DFT results

| formula | space group | case | method | remark | result |
|---|---|---|---|---|---|
| Fe8Ga2AlZn | P-1 | - | optB88-vdW | - | magnetic moment per atom 1.47 Bohr magnetons per atom |
| rhombohedral LiO6ScSn2 | R3 | ε = +2.4% along [0001], all other strain components zero | r²SCAN | - | theoretical direct gap E_g,dir 3.243 eV |
| cubic NiSn2 | Fm-3m | - | r²SCAN | without LO-TO splitting | highest-frequency Γ mode without LO–TO splitting 166 cm⁻¹ |
| cubic CuLaNi4 | F-43m | - | TM | - | electronic density of states near the Fermi level (within about 0.2 eV) 1.052 states/eV per atom |
| trigonal BaBi2Sr2 | P-3m1 | - | mTASK | - | theoretical direct gap E_g,dir 2.188 eV |
| rhombohedral GeNiSb | R-3m | - | r²SCAN | - | cell volume per atom 19.8 Å³ per atom |
| HfSn2O6 | R-3 | at 2 GPa | r²SCAN+D3(BJ) | - | lowest Γ-point phonon frequency excluding acoustic modes (imaginary reported as negative) 42.47 cm⁻¹ |
| rhombohedral LaNi | R-3m | - | PET-OMat-S (machine-learned potential) | - | cell volume per atom 26.2 Å³ per atom |
| CoPdAgIn | Pmmm | +1.5% shear strain between [001] and [010] | r²SCAN | - | magnetic moment per atom 0.44 Bohr magnetons per atom |
| rhombohedral magnesium cyanamide | R-3m | - | GGA-PBEsol | doubtful | κ_L along the c axis at 300 K 26.36 W/m·K |
| anti-Ruddlesden–Popper Ca4As2O | I4/mmm | - | r²SCAN0 | - | theoretical direct gap E_g,dir 3.222 eV |
| monoclinic BiScSe3 | P21/m | - | r²SCAN | without LO-TO splitting | highest-frequency Γ mode without LO–TO splitting 273 cm⁻¹ |